{"compound": "Mg2Zn3O5", "space_group": "Imm2", "system": "-4.5% (001) biaxial strain", "method": "r²SCAN", "longest Mg–neighbour distance in the first coordination sphere [Å]": 1.949, "strain component in the direction normal to (001) [%]": 6.359}
{"compound": "HgCd4Se2Te3", "space_group": "R3m", "method": "Stillinger-Weber (force field)", "lowest optical phonon frequency at Γ (imaginary shown as negative) [cm-1]": 29.57}
{"compound": "Cs2CuIrI6", "space_group": "Fm-3m", "method": "MACE-MPA-0 (machine-learned potential)", "second-order elastic constant C11 [GPa]": 4.92, "second-order elastic constant C12 [GPa]": 29.15, "second-order elastic constant C44 [GPa]": 10.19}
{"compound": "SrZrTeO6", "space_group": "P312", "method": "HSE06", "average volume per atom [Å^3/atom]": 14.9}
{"compound": "Ba2IrO6", "space_group": "Fm-3m", "system": "+4.5% (110) biaxial strain", "method": "PBEsol", "average volume per atom [Å^3/atom]": 15.4}
{"compound": "Ru3GaGe2", "space_group": "P-6m2", "method": "RPA@r2SCAN", "ΔE relative to the P6/mmm ordered structure (60% unlike pairs) [meV/atom]": 100.8}
{"compound": "BSe", "space_group": "P63/mmc", "method": "LDA", "density of states N(E) averaged over approximately EF ± 0.2 eV [states/eV per atom]": 0.190, "average band velocity magnitude at EF [10⁵ m/s]": 10.48, "E − E(R3m) [meV/atom]": 1119, "Voigt–Reuss–Hill shear modulus [GPa]": 86.27, "modulus of elasticity (Hill average) [GPa]": 204.9, "isotropic Poisson ratio (VRH)": 0.187}
{"compound": "GaP5", "space_group": "Cc", "system": "external pressure of 6 GPa", "method": "r2SCAN+D3(BJ)", "density of states N(E) averaged over approximately EF ± 0.4 eV [states/eV per atom]": 0.220}
{"compound": "Cd4PbTe5", "space_group": "R-3m", "system": "external pressure of 4.5 GPa", "method": "r²SCAN", "unit cell dimension a [Å]": 4.249, "unit-cell edge length c [Å]": 52.23, "volumetric mass density [g cm⁻³]": 7.901, "mean nearest-neighbour distance [Å]": 2.984, "minimum distance from Cd to its nearest neighbors [Å]": 2.957, "longest Cd–neighbour distance in the first coordination sphere [Å]": 2.999}
{"compound": "SrMgPd2Hg", "space_group": "I-4m2", "system": "cell parameters taken from SrMgPd2Zn", "method": "PET-MAD-S 1.6 (machine-learned potential)", "Voigt–Reuss–Hill shear modulus [GPa]": 19.62, "modulus of elasticity (Hill average) [GPa]": 54.88, "second-order elastic constant C11 [GPa]": 100.6, "second-order elastic constant C12 [GPa]": 69.88, "second-order elastic constant C13 [GPa]": 89.96, "second-order elastic constant C33 [GPa]": 155.9}
{"compound": "BaSr3Au4Pb4", "space_group": "C2/m", "method": "LDA", "density of states N(E) averaged over approximately EF ± 0.4 eV [states/eV per atom]": 0.554}
{"compound": "Mg6SSeTe4", "space_group": "P3m1", "method": "MACE-MPA-0 (machine-learned potential)", "lowest optical phonon frequency at Γ (imaginary shown as negative) [cm-1]": 22.99}